First-principles data

1. Fe$_{3}$SiW$_{2}$ in P6$_{3}$/mmc, No. 194: MACE-MPA-0 (machine-learned potential) (remark: without LO-TO splitting) highest-frequency Γ mode without LO–TO splitting 458 1/cm
2. FeGa$_{6}$Y$_{2}$ in Fm$\bar{3}$m, No. 225: PET-OMat-S (machine-learned potential) (remark: without LO-TO splitting) highest-frequency Γ mode without LO–TO splitting 247 1/cm
3. CuNi$_{4}$Se$_{8}$ in F$\bar{4}$3m, No. 216: PBEsol (remark: without LO-TO splitting) highest-frequency Γ mode without LO–TO splitting 274 1/cm
4. CoIr$_{2}$Ni in I$\bar{4}$m2, No. 119: r2SCAN (remark: without LO-TO splitting) highest-frequency Γ mode without LO–TO splitting 254 1/cm
5. CaNiO$_{3}$ in I4/mcm, No. 140: PBEsol (remark: doubtful; without LO-TO splitting) highest-frequency Γ mode without LO–TO splitting 656 1/cm
6. Ni2GaP in P21/c: PBEsol (remark: without LO-TO splitting) highest-frequency Γ mode without LO–TO splitting 414 1/cm
7. La$_{6}$PtZn$_{5}$ in Cmmm, No. 65: SevenNet-0 (machine-learned potential) (remark: without LO-TO splitting) highest-frequency Γ mode without LO–TO splitting 127 1/cm
8. AlBa$_{2}$Pt in R3m, No. 160: WC (remark: doubtful: it relaxed to a cell whose proportions differ from the given one's by over 8%; without LO-TO splitting) highest-frequency Γ mode without LO–TO splitting 277 1/cm